Simulation summary

| compound | symmetry | system | method | result |
|---|---|---|---|---|
| IrS₄ | P2₁/c | point defect Vac_{S}⁰ | r²SCAN+rVV10 | change in total supercell magnetisation on introducing a vacancy 0.00 μB |
| CTGS (TaGa₃Ca₃Si₂O₁₄) | - | - | r²SCAN+rVV10 | modulus of rigidity 43 GPa; tensile modulus 116 GPa |